First-principles data

α-cristobalite SiO2(101) with 4.9 OCH3 per nm², surface O atom (bonded to C and Si; 0.8 Å below the surface's top heavy atom; one of 4 alike) by r2SCAN on r2SCAN+rVV10 geometries => ground-state QTAIM charge of O -1.40 e, O Bader charge (core-hole state, incl. hole charge) -0.78 e
a-InZnO (In:Zn = 1:3), O atom (bonded to 4 Zn; 3.28 Å from the defect) at an O vacancy (charge +2; the missing O was bonded to 4 Zn; nearest metals Zn at 2.4 Å, Zn at 2.5 Å, Zn at 2.6 Å, Zn at 2.6 Å and Zn at 3.3 Å) by r2SCAN meta-GGA (remark: not checked against measurements; a learned potential made the glass; includes a lasting rearrangement of the glass; without the cell's charged background, about 0.2 eV higher per unit of positive charge; with the core hole its sign may differ) => O 1s binding energy shift without final-state effects, relative to the O average in the defect-free film 0.21 eV, initial-state O 1s core-level binding energy shift relative to the same atom in the defect-free structure 0.02 eV
CF2 on amorphous Al2O3 with 7.2 OH/nm², non-dissociative adsorption, θ = 0.90 nm⁻² by RPBE-D3//r2SCAN+rVV10 (remark: not checked against measurements; one small patch, and a learned potential made the glass; the surface is metastable, as it has a lower form; at best metastable, as a reacted form is lower in r2SCAN+rVV10; a bond of the surface opens) => E_ads (negative for stable adsorption) -0.91 eV
diamond cubic Si [Fd-3m], S on Si's site next to interstitial O, charge +1, spin 1/2, about C1 symmetry, nucleus: Si with 3 Si at 2.31 to 2.32 Å, with the most spin by r2SCAN on HSE06 geometries => net unpaired spin inside the atomic Voronoi polyhedron 0.450 electrons
clean surface of InGaZnO4 in the amorphous phase, surface O atom (bonded to Ga, Zn and In, and to Al of the adsorbate; 1.9 Å below the adsorbate-free surface's top heavy atom) beside reacted AlMe3 (split into C2H6Al (on O and Zn) and CH3 (on In)), coverage 0.86 × 10¹⁴ cm⁻² by r2SCAN+rVV10 (remark: one small patch, and a learned potential made the glass; other products may be lower) => interatomic distance between bonded O and Ga atoms 1.90 angstrom, interatomic distance between bonded O and Zn atoms 2.03 angstrom, interatomic distance between bonded O and In atoms 2.32 angstrom, O(surface)-Al(adsorbate) bond distance 1.81 angstrom
cubic diamond (C), substitutional Ru dopant (Ru_C) by HSE06 hybrid DFT => FWHM at 300 K of the luminescence from hole capture by a centre of charge -1 0.43 eV
Σ11(113)[1-10] symmetric tilt GB in fcc Ir by r2SCAN meta-GGA (remark: this method missed its lab check) => grain-boundary energy, γ_GB 0.604 J m-2, excess volume normalized by grain boundary area 0.13 angstrom
monoclinic HfO2 [P2_1/c, No. 14], vacancy–H complex (V_O–H_i), most stable configuration of each charge state by DD-r2SCAN (remark: the supercell may bias an open shell's anisotropy; not checked against measurements) => lowest diagonal component of the elastic dipole tensor in its principal axes, for charge state -2 and a Fermi level at the valence band edge (positive if it swells the crystal) -3.0 eV, intermediate principal value of the force dipole tensor (elastic dipole, positive for dilation of the crystal) in the -2 charge state, E_F at the valence band top 1.3 eV, P_1 in the -2 charge state for E_F = E_v (elastic dipole principal values ordered P_1 ≥ P_2 ≥ P_3, positive for dilatation of the crystal) 14.0 eV
gas-phase reaction As(NMe2)3 → As(NMe2)2 + NMe2 by a collision-limit estimate on r2SCAN-D4//PBE0-D3(BJ) (remark: not checked against measurements) => log10 of an upper bound on the high-pressure rate constant in s⁻¹ at 200 °C -2.7, log10 of an upper bound on the high-pressure rate constant in s⁻¹ at 300 °C 1.3, log10 of an upper bound on the high-pressure rate constant in s⁻¹ at 400 °C 4.1
amorphous In-Ga-Zn oxide (In:Ga:Zn = 1:1:4), O atom (bonded to 1 Ga and 3 Zn; 3.06 Å from the defect) at interstitial H (charge +1; as a hydroxyl; nearest metals Ga at 2.5 Å, Zn at 2.5 Å, Zn at 2.6 Å, Zn at 2.7 Å and In at 2.8 Å) by r2SCAN meta-GGA (remark: not checked against measurements; a learned potential made the glass; without the cell's charged background, about 0.2 eV higher per unit of positive charge; with the core hole its sign may differ) => O 1s binding energy shift without final-state effects, relative to the O average in the defect-free film 0.04 eV, initial-state O 1s core-level binding energy shift relative to the same atom in the defect-free structure 0.27 eV
tetragonal Al3Ti(001) [I4/mmm, No. 139], outer planes as cut: AlTi/Al2/AlTi/Al2 at depths of 0.0/2.2/4.3/6.5 Å, axes: 3.8 × 3.8 × 8.6 Å by optB88-vdW//rev-vdW-DF2 (remark: not checked against measurements) => surface energy per unit area (at mid-range chemical potentials) 2.30 J m-2
hexagonal BN [P6_3mc, No. 186], extrinsic-type stacking fault on the (0001) plane by r2SCAN meta-GGA (remark: not checked against measurements) => planar fault energy -345 mJ/m², unrelaxed fault energy -320 mJ/m²
tetragonal (P42/nmc) Hf0.5Zr0.5O2 with Al on 6.25% of the cation sites and Ta on 6.25% of the cation sites, stress-free, one quasi-random Hf14Zr14Al2Ta2O64 cell by HSE06 hybrid DFT (remark: the same calculation in r2SCAN+rVV10 missed its lab check; the tetragonal cell is distorted, and is tetragonal only on average; functionals disagree widely) => mean static dielectric constant at fixed strain 23.0, minimum principal static dielectric constant (clamped, constant strain) 16.6, intermediate principal static dielectric constant at constant strain 25.3, largest eigenvalue of the static dielectric tensor at fixed strain 26.9
gaseous MoO2(NEtMe), name: (ethylmethylamido)dioxomolybdenum by ωB97M-V without VV10//ωB97X-D3(BJ) (remark: not checked against measurements) => α_iso (static, electronic) 13.9 Å^3
Σ29 (423)[11-2] symmetric tilt grain boundary in diamond-cubic Ge by r2SCAN meta-GGA (remark: from thin grains and few k-points, so it can be tenths of an eV off; a lower structure may exist; may depend on the cell's size) => highest occupied level relative to the bulk VBM -0.14 eV, lowest unoccupied level measured from the bulk CBM -0.26 eV
bare Si(100), with buckled dimers (p(2×2)) versus amorphous Si2N2O with 1.7 NH2, 3.4 OH and 3.4 NH per nm², initial uptake of BCl3 with no inhibitor, gas-phase precursor at a pressure of 10 Pa by transition-state theory on rev-vdW-DF2//r2SCAN+rVV10 (no better than guessing on published processes) (remark: this method missed its lab check on sticking probabilities; first steps on ideal surfaces, not a film's selectivity; one patch of a glass that a learned potential made; the limits are for a further step that takes 1 s or no time; the slab has a lower form; this approach missed its lab check on selectivity; uptake on bare Si may be too high) => log10 relative uptake rate (bare Si vs. Si2N2O, 500 °C, lower limit) -2.4, log10 relative uptake rate (bare Si vs. Si2N2O, 600 °C, lower limit) -3.6, upper limit at 500 °C of log10(uptake rate on bare Si / uptake rate on Si2N2O) 0.3, upper limit at 600 °C of log10(uptake rate on bare Si / uptake rate on Si2N2O) 0.6
the reaction Al(C2H5)2(Cp)* → Al(C2H5)2* + (Cp)* on Al/Ir-terminated IrAl(110) by r2SCAN+rVV10//rev-vdW-DF2 (remark: the same calculation in rev-vdW-DF2 missed its lab check) => activation barrier relative to the adsorbed reactant 1.04 eV, energy of the activated complex relative to the reactant in the gas phase -2.85 eV
pristine Mo(110), reaction MoO2Cl2 → MoO2Cl* + Cl* at a full inhibitor layer of butylphosphonic acid (bound by BuPO3H2 → PC4H10O3* + ½ H2; 5.9 per nm²), less one molecule per cell,, in-plane cell area 1.54 nm² by r2SCAN+rVV10 (remark: the reference layer relaxed to a lower form) => shorter forming-or-breaking Mo-Cl distance at the TS 2.52 angstrom, longer reacting Mo-Cl distance at the transition state 2.82 angstrom, Mo–Mo distance at the reaction center in the transition-state structure 2.69 angstrom
the reaction Rh(MeCp)* + O* → Rh(cyclo[C(CH2)CHCHCHCH])* + OH* on Rh(211) by optB88-vdW//rev-vdW-DF2 (remark: this method puts whole depositions too far uphill) => ΔE_r (each adsorbed species calculated separately) -0.43 eV
transition state in the aqueous cleavage of the Si-Cl bond of Si(SiH3)3-Cl (a cluster model of silicon after a halogen's etch) by OH⁻, 3 further explicit waters, etchant at 1 mol/L, direct path with no adduct; at this point: Si-O forms, Si-Cl breaks and 2 H transfers by ωB97M-V/SMD//B3LYP-D4 => Wiberg bond order between the central Si and the leaving Cl 0.72, partial charge on the central Si from IAO population analysis 0.24 e, charge of the departing Cl atom in the intrinsic atomic orbital basis -0.44 e, bond order (Wiberg) of the nascent Si–O bond 0.09
[Sn(OH)5(H2O)]- in aqueous media, singlet state, octahedral geometry by B3LYP-D4/C-PCM with 12 explicit outer waters => ⟨r(Sn–O_OH)⟩ 2.073 angstrom, average Sn–OH₂ bond length 2.249 angstrom, average hydrogen-bond number ⟨N_HB⟩ (donor: solute, acceptor: outer waters) 6.5, average number of hydrogen bonds accepted from outer-sphere water molecules 9
Si0.5Ge0.5(100)-(2×1):H (1 H per dimer atom), reaction BuSH → SBu* + H* (by S-H scission, opening one of the surface's Si-Ge bonds; BuSH = butanethiol), in-plane cell area 1.22 nm² by optB88-vdW//r2SCAN+rVV10 (remark: not checked against measurements; one random arrangement of the alloy) => reaction energy from the separated reactants to the adsorbed products -0.83 eV
ZrO2:Si (Pca2₁, Si on 6.25% of cation sites), +3% biaxial strain relative to the polar phase's (001) plane, lowest-energy orientation for this phase, one Zr30Si2O64 SQS cell by r2SCAN+rVV10 (remark: the best-oriented polar phase is strongly distorted) => mean net Bader charge of Si 3.30 e, mean net Bader charge of Zr 2.69 e, mean net Bader charge of O -1.36 e
W(NtBu)2(NMe2)2 adsorbed on 4H-SiC(0001), with one OH on each top Si atom, coverage 0.56 per nm², intact by HSE06-D3//r2SCAN+rVV10 (remark: not checked against measurements; an idealized termination) => E_ads (negative for stable adsorption) -0.85 eV